Simulation summary

BaPbW2O8 [I-4] by PBEsol → birefringence (ne − no) -0.032
Al2GaScN4 [R3m, #160] by PBEsol → birefringence (ne − no) -0.064
CsCl-type RbCl by PBEsol → birefringence (ne − no) 0.000
Ca4Te3Se [Pm-3m, #221] by PBEsol → birefringence (ne − no) 0.000